Computed values

Q: What does r2SCAN meta-GGA give for Pt2Ni5(001) (#12) (5.7 Å slab)?
A: The magnetic moment is 0.76 μB/atom.

Q: What does r2SCAN meta-GGA give for Ir2CoAl(11-20) (#156) (4.1 Å slab)?
A: The magnetic moment is 0.57 μB/atom.

Task: estimate the DFT-LDA result for a sheet of MnS2 (P-3m1) (3 layers).
Answer: magnetic moment 0.77 μB/atom

Q: What does DFT (PBEsol) give for Co2Ni7PtPd2 (#107)?
A: The magnetic moment is 0.75 μB/atom.

Task: estimate the PBEsol+U+SOC result for PuCl3 (P63/m).
Answer: magnetic moment 1.15 μB/atom

Task: estimate the DFT (PBEsol) result for D019 MoCo3.
Answer: magnetic moment 0.19 μB/atom

Task: estimate the r2SCAN meta-GGA result for Co2Pt2Ni3(100) (#12) (4.0 Å slab).
Answer: magnetic moment 1.10 μB/atom

Q: What does r2SCAN meta-GGA give for Hf2MnIr(110) (#123) (11.2 Å slab)?
A: The magnetic moment is 0.35 μB/atom.

Q: What does DFT-LDA give for a (0001) thin film of FeCo4 (thickness ≈ 8 Å, indexed as {111} in the underlying cubic cell)?
A: The magnetic moment is 1.90 μB/atom.

Task: estimate the DFT-LDA result for CrGa2Sb2(010) (#72) (17.5 Å slab).
Answer: magnetic moment 0.38 μB/atom

Task: estimate the HISS result for ZrMoO4(100) (#65) (6.7 Å slab).
Answer: magnetic moment 0.33 μB/atom

Q: What does DFT (PBEsol) give for Hf2CrMn3 (R-3m)?
A: The magnetic moment is 0.30 μB/atom.